When TiSnSe2 (R-3m) is calculated with r2SCAN, the density of states at the Fermi level is 0.47 per eV per atom.